With r²SCAN, we obtain for Sc<sub>6</sub>CAs<sub>2</sub> (P2<sub>1</sub>/c, No. 14) a volume of 19.5 Å³ per atom. Calculations on BaGaAl (C2) with r²SCAN yield a volume of 29.4 Å³ per atom. With r2SCAN+rVV10, we obtain for Cs<sub>2</sub>ClF (R-3m, No. 166) a volume of 32.8 Å³ per atom. With r²SCAN, we obtain for Ca2Rh3Au (R-3m) a volume of 18.4 Å³ per atom. With r²SCAN, we obtain for TlAcBi<sub>2</sub>O<sub>6</sub> (R3, No. 146) a volume of 16.8 Å³ per atom. Calculations on ZrMn10Si2 (P21) with r²SCAN yield a volume of 13.9 Å³ per atom. With r²SCAN, we obtain for ZrTaNb (Imma, No. 74) a volume of 20.2 Å³ per atom. With r²SCAN, we obtain for Pd<sub>4</sub>Ge (P-1, No. 2) a volume of 14.9 Å³ per atom. With r²SCAN, we obtain for Rb2W2O7 (P21/c) a volume of 15.5 Å³ per atom. With r2SCAN+U, we obtain for K3UCl7 (Cm, monoclinic) a volume of 31.7 Å³ per atom. Calculations on KCaCrCl<sub>6</sub> (P-31c, No. 163) with r2SCAN+U+rVV10 yield a volume of 27.7 Å³ per atom. With r²SCAN, we obtain for BaCaMg<sub>17</sub> (R3m, No. 160) a volume of 25.8 Å³ per atom. Calculations on SrAu<sub>2</sub>Al (Pnma, No. 62) with r²SCAN yield a volume of 22.3 Å³ per atom. Calculations on Li<sub>2</sub>MnUCl<sub>8</sub> (P2/m, No. 10) with r2SCAN+U+rVV10 yield a volume of 23.5 Å³ per atom. Calculations on La5Ni5Cu2 (C2/m) with r²SCAN yield a volume of 21.1 Å³ per atom. Calculations on KSc(SeO<sub>3</sub>)<sub>2</sub> (Pnma, No. 62) with r²SCAN yield a volume of 15.3 Å³ per atom.